Calculated properties

With r2SCAN, we obtain for Hf₇Nb(P₂O₇)₈ (P1) (remark: the magnetic order is undecided) a net magnetic moment of 0.0 μB per atom.